Simulation summary

HfB2 (space group P6/mmm), N trapped at a vacancy of Hf, N next to 2 B; r2SCAN meta-GGA; N vibrational energy ħω (lowest of three modes, frozen host lattice): 50 meV; energy quantum of the second-highest of the three localised nitrogen vibrations with the host held fixed: 69 meV; highest N vibrational frequency ħω in the rigid-lattice approximation: 79 meV